Simulation summary

Ag3AuSe2 [R32, #155], (10-10) surface, 8.4 Å thick film
functional: HSE
remark: doubtful: it includes the strain energy of another functional's geometry
surface energy: 0.1 J/m2

CaNi4Al8 [C2/m, #12], point defect V_Al^× (10-fold site), periodic cell with 26 atoms
functional: r²SCAN
density of states within about 0.4 eV of the Fermi level: 0.403 states/eV per atom